Task: estimate the HSE06 ΔSCF on r²SCAN+rVV10 geometries result for a C atom (in a molecule with no bond to the surface; bonded to 3 H and N; one of 8 alike) of intact adsorbed Mo(NMe2)4 on amorphous SiO2 bearing 4.1 OH groups per square nanometer (coverage 0.69 per nm²) (remark: not checked against measurements; one small patch, and a learned potential made the glass; the surface is metastable, as it has a lower form; at best metastable, as a reacted form is lower).
Answer: core-level C 1s binding-energy shift (relative to C bonded to 3 H and N in gaseous Mo(NMe2)4) 0.30 eV